| Compound | System | Theory | Remark | Result |
|---|---|---|---|---|
| bare Al(111) | Mo atom (in C6MoO5; bonded to 6 C) of reacted Mo(CO)6 (split into C6MoO5 (on Al) and O (on Al)), coverage 0.91 per nm² | PBEsol ΔSCF on r²SCAN+rVV10 geometries | not checked against measurements; other products may be lower; less sure for a transition metal in a compound | core-level Mo 3d5/2 binding-energy shift (relative to Mo bonded to 6 C in gaseous hexacarbonylmolybdenum, after adding the adsorbate-free surface's work function) -2.75 eV |
| hydroxylated m-ZrO2(-111) at a bridging OH coverage of 4.5 nm⁻² | Mo atom (bonded to O and 4 Cl, and to 2 O of the surface) of intact adsorbed MoOCl4, adsorption density 0.75 nm⁻² | PBEsol ΔSCF on r²SCAN+rVV10 geometries | not checked against measurements; a bond of the surface opens; less sure, as electrons probably drifted into a level that the hole pulls down; less sure for a transition metal in a compound | core-level Mo 3d5/2 binding-energy shift (relative to Mo bonded to O and 4 Cl in gaseous MoOCl4) -2.52 eV |